First-principles data

Compound; Symmetry; System; Method; Workfunction [eV]; observed
TiWRe2 intermetallic; Fm-3m; (221) surface; r²SCAN; 4.28; -
zirconium beryllium boride ZrBeB; P63/mmc; (11-24) surface; r²SCAN; 3.93; -
Li2InAl; Pmma; (101) surface; r²SCAN; 3.15; -
Zr2Si3; Pmmn; (112) surface; r²SCAN; 4.20; -
rock-salt gallium(III) arsenide; -; (100) surface; r²SCAN; 4.75; GaAs (F-43m): work function = 4.38 eV (single crystal, (100) face, p-type)
Li2Ge3B12; P42/mmc; (111) surface; r²SCAN; 3.91; -
TaBeB; C2/m; (112) surface; r²SCAN; 4.69; -
Sr9HO8; I4/mmm; (110) surface; r2SCAN+rVV10; 3.04; -